Simulation summary

Compound & Symmetry & Case & Theory & Remark & Valence band maximum below the vacuum level [eV] \\
\hline
monoclinic SnGeSeTe & Pm & freestanding sheet, 1 monolayer & rSCAN & doubtful & 4.16 \\
BiSbSeTe2 & - & P substituting for Sb in a sheet, 1 in 7 & WC & doubtful & 5.03 \\
Hf3S2SeTe3 & - & neutral S vacancy in a sheet, 36-atom cell & HSE12 & doubtful: the k-mesh, or the interpolation on it, may be too coarse & 4.56 \\
Mo2S2SeTe & - & phosphorus-on-selenium substitution in a sheet, substituted fraction x = 1/6 & r2SCAN+rVV10 & doubtful & 5.23 \\
monoclinic CaLaAgTe3(110) & P21/m & 7.7-Å-thick slab & LDA & - & 4.71 \\
Sr2Zn3As2O2 & I4/mmm & (100) surface, 6.1 Å film & PBEsol & - & 3.87 \\
rhombohedral MgPb4S2Se3(11-20) & R3m & 8.3-Å-thick slab & HSE06 & doubtful: the cells may differ in a second way, such as a distortion that only some of them made, so their differences needn't come from the stated change & 5.20 \\
monoclinic FeBi2F8(010) & C2/m & 7.3-Å-thick slab & r2SCAN+rVV10 & - & 4.40 \\